{"formula": "tetragonal Ba1 Ni1 P4 Pd1", "sg": "I-4m2", "xc": "PET-OMat-S (machine-learned potential)", "mixing enthalpy with respect to I4/mmm BaPd2P4 and I4/mmm BaNi2P4 [meV atom⁻¹]": 10.58}